DFT results

[DFT (PBEsol)] MgSnAs2 [R3m], -3% uniaxial strain along [0001] (remark: doubtful): average DOS within approximately ±0.2 eV of the Fermi level = 0.065 states/eV per atom